r²SCAN+rVV10 predicts that the etch step (*Ge)GeF3 → *GeF + GeF2(g) (GeF2 leaving; once the site has reacted with 2 HF) on Ge(100)-(2×1), with one H on each dimer atom (1.28 nm² cell) (remark: may include the relief of strain in an etched pit) has a ZPE correction to the reaction energy, separated products of -0.06 eV.

r²SCAN+rVV10 predicts that the etch step H(g) → H (on the site's neighbour N), with none of the surface's bonds parted (the first reaction of H• near the Si-N back bond (to *NH) of (*N)2(*NH)SiF) on amorphous Si3N4 with 4.3 × 10¹⁴ F/cm² and 4.3 × 10¹⁴ NH/cm² (near the site: one N that starts bonded to H at 1.01, Si at 1.69 and Si at 1.71 Å, 1.16 nm² cell) (remark: its edge-sharing tetrahedra may be unusually reactive; one patch of a glass that a learned potential made; one site of one small amorphous model; the surface is metastable, as it has a lower form) has a ZPE(product) − ZPE(separated reactants) of 0.33 eV.

r²SCAN+rVV10 gives the etch step F(g) → F (on the site's neighbour Si), with the surface's Si-Si (the named bond) parted (the first reaction of F• near the Si-Si chain bond of (*Si)(*SiH)SiF2; once the site has reacted with 1 HF) on (110) surface of silicon with every outermost atom terminated by a single hydrogen atom (simulation box with 1.25 nm² in-plane area) a ZPE(product) − ZPE(separated reactants) of 0.07 eV.